First-principles data

1. BPSe4 (#16), arsenic-on-selenium substitution (site 1 of 2), 1 in 32: MACE-MPA-0 (machine-learned potential) (remark: doubtful: it includes the strain energy of another functional's geometry) substitution energy 0.59 eV
2. TiWN2 (P3m1), (11-20) surface, 4.6 Å film: PBEsol surface energy 1.56 J/m²
3. cesium potassium bromide (CsK2Br3) (#164): PBEsol volume 38.5 Å³ per atom
4. Rb2SrSe2O8 (#166): PBEsol calculated band gap 3.72 eV
5. SnGe4Si(010) surface (#8), 6.1 Å film, hydrogen-capped: r2SCAN calculated smallest direct gap 1.667 eV
6. hafnium zirconium tantalum selenide (Hf2Zr2TaSe10) (#164), neutral tantalum-on-zirconium antisite defect, 45-atom cell, from the pure elements: SG4 (remark: doubtful: it includes the strain energy of another functional's geometry) formation energy 1.89 eV
7. MnCo5Ga4 (P4/mmm): r2SCAN (remark: doubtful) density of states within about 0.2 eV of the Fermi level 0.356 states/eV per atom, spin polarisation near the Fermi level 12.71 %, largest spin moment on one atom 3.357 μB
8. delta-Pd2Al3: vdW-DF-cx density of states within about 0.4 eV of the Fermi level 0.240 states/eV per atom
9. yttrium zirconium phosphide (YZrP2) (#166), (10-10) face, 6.6 Å film: PBEsol surface energy 2.08 J/m²
10. HfPdAgIn intermetallic (#216): r2SCAN density of states within about 0.4 eV of the Fermi level 0.372 states/eV per atom
11. molybdenum manganese gallium carbide (MoMnGaC) (#186), neutral missing molybdenum atom, 32-atom cell, from the pure elements: LDA (remark: doubtful: it includes the strain energy of another functional's geometry) formation energy 2.42 eV
12. CsCrP2S7 (#5), antimony-on-sulfur substitution (site 4 of 4), 1 in 28: M11 (remark: doubtful) calculated widest gap near the Fermi level 5.997 eV, calculated gap between filled and empty levels 5.997 eV, net spin moment of the cell 11 μB, largest spin moment on one atom 3.358 μB